LuInI₆ (No. 5), two-dimensional structure, 2-layer-thick film by PBEsol+D3 (remark: doubtful) -> orientationally averaged effective hole mass (harmonic average) 0.519 m₀
CoI₃ (No. 148) by r2SCAN+rVV10 -> orientationally averaged effective hole mass (harmonic average) 0.746 m₀